DFT results

Q: What does PBEsol give for GaBPSb [#156] (+4.5% isotropic strain within the (0001) plane) (remark: doubtful)?
A: The average in-plane stress (tensile positive) is 8.623 GPa.